DFT results

## 3MS on a bare Pd(111) slab, coverage 0.95 × 10¹⁴ cm⁻², molecular state
r2SCAN+rVV10 results
remark: at best metastable, as a reacted form is lower in r2SCAN+rVV10
d_min(H_ads-Pd_surf): 2.14 angstrom
largest Δd(C-H) on adsorption: 0.018 angstrom